Calculated properties

intermediate of the gas-phase oxidative addition Rh(MeCp) + SiHCl3 → RhH(SiCl3)(MeCp), triplet, with both the old and the new bonds by ωB97X-D3(BJ) => Si-H internuclear distance for the bond broken in going from reactants to products 1.87 Å, Mayer bond order (MBO) of the Si–H bond cleaved during the reaction 0.34, distance between the Rh and Si atoms that become bonded in the reaction 2.28 Å, Mayer bond order of the Rh–Si bond formed in the reaction 0.88, distance between the Rh and H atoms that become bonded in the reaction 1.61 Å, Mayer bond order of the Rh–H bond formed in the reaction 0.64
the intermediate in the aqueous oxidation of the Si-H bond of Si(OSiH3)2(SiH3)-H (a cluster model of silicon's native oxide) by peracetic acid with HF, 3 further explicit waters, etchant at 1 mol/L, its parts already together, multistep oxidation; at this point: adduct by B3LYP-D4/C-PCM => d(Si–H) for the bond to the leaving group 1.491 Å
intermediate of the gas-phase oxidative addition NbCp(CO)3 + SiH2Cl2 → NbH(SiHCl2)Cp(CO)3, singlet, with both the old and the new bonds by ωB97X-D3(BJ) => Si-H internuclear distance for the bond broken in going from reactants to products 1.79 Å, Mayer bond order (MBO) of the Si–H bond cleaved during the reaction 0.32, distance between the Nb and Si atoms that become bonded in the reaction 2.59 Å, Mayer bond order of the Nb–Si bond formed in the reaction 0.71, distance between the Nb and H atoms that become bonded in the reaction 1.81 Å, Mayer bond order of the Nb–H bond formed in the reaction 0.50
transition state in the aqueous cleavage of the Si-H bond of SiH(GeH3)2-H (a cluster model of SiGe) by water (helped by H3PO4), 3 further explicit waters, etchant at 1 mol/L, direct path with no adduct; at this point: Si-O forms, Si-H breaks and 4 H transfers by B3LYP-D4/C-PCM => d(Si–H) for the bond to the leaving group 1.722 Å, magnitude of the unstable-mode frequency 861 cm⁻¹, incipient Si–O bond length 1.975 Å, angle between the forming bond and the leaving-group bond 175 degrees
the fourth intermediate in the aqueous oxidation of the Si-H bond of SiH(NH2)2-H (a cluster model of hydrogen-rich nitride or polysilazane) by H2O2, 3 further explicit waters, etchant at 1 mol/L, multistep oxidation; at this point: adduct by B3LYP-D4/C-PCM => d(Si–H) for the bond to the leaving group 1.506 Å
first transition state in the aqueous cleavage of the Si-H bond of Si(SiH3)(OH)2-H (a cluster model of silicon) by NH2O⁻, 3 further explicit waters, etchant at 1 mol/L, associative path; at this point: Si-O forms and H transfer by B3LYP-D4/C-PCM => d(Si–H) for the bond to the leaving group 1.485 Å, magnitude of the unstable-mode frequency 284 cm⁻¹, incipient Si–O bond length 2.957 Å, angle between the forming bond and the leaving-group bond 82 degrees
the first transition state in the aqueous oxidation of the Si-H bond of SiH(NH2)2-H (a cluster model of hydrogen-rich nitride or polysilazane) by H2O2, 3 further explicit waters, etchant at 1 mol/L, multistep oxidation; at this point: Si-O forms and 2 H transfers by B3LYP-D4/C-PCM => d(Si–H) for the bond to the leaving group 1.470 Å, magnitude of the unstable-mode frequency 525 cm⁻¹, incipient Si–O bond length 2.357 Å, angle between the forming bond and the leaving-group bond 78 degrees
first transition state in the aqueous cleavage of the Si-H bond of Si(OSiH3)(SiH3)2-H (a cluster model of silicon's native oxide) by water (helped by NH3), 3 further explicit waters, etchant at 1 mol/L, associative path; at this point: Si-O forms and H transfer by B3LYP-D4/C-PCM => d(Si–H) for the bond to the leaving group 1.477 Å, magnitude of the unstable-mode frequency 910 cm⁻¹, incipient Si–O bond length 2.305 Å, angle between the forming bond and the leaving-group bond 76 degrees
first transition state in the aqueous oxidation of the Si-H bond of Si(SiH3)3-H (a cluster model of silicon) by H2O2, 1 further explicit water, etchant at 1 mol/L, multistep oxidation; at this point: Si-O forms by B3LYP-D4/C-PCM => d(Si–H) for the bond to the leaving group 1.539 Å, magnitude of the unstable-mode frequency 78 cm⁻¹, incipient Si–O bond length 2.314 Å, angle between the forming bond and the leaving-group bond 174 degrees
second transition state in the aqueous cleavage of the Si-H bond of Si-H at a corner of a ten-atom cage cut from silicon and capped with H, as on a (111) face (a cluster model of silicon) by water (helped by H3PO4), 3 further explicit waters, etchant at 1 mol/L, associative path; at this point: Si-H breaks and 2 H transfers by B3LYP-D4/C-PCM => d(Si–H) for the bond to the leaving group 1.725 Å, magnitude of the unstable-mode frequency 977 cm⁻¹
reactant complex of the gas-phase oxidative addition Ru(acac)2(CO) + SiH2Cl2 → RuH(SiHCl2)(acac)2(CO), singlet; acac: acetylacetonate by ωB97X-D3(BJ) => Si-H internuclear distance for the bond broken in going from reactants to products 1.46 Å, Mayer bond order (MBO) of the Si–H bond cleaved during the reaction 0.95, distance between the Ru and Si atoms that become bonded in the reaction 3.52 Å, Mayer bond order of the Ru–Si bond formed in the reaction 0.00, distance between the Ru and H atoms that become bonded in the reaction 3.45 Å, Mayer bond order of the Ru–H bond formed in the reaction 0.00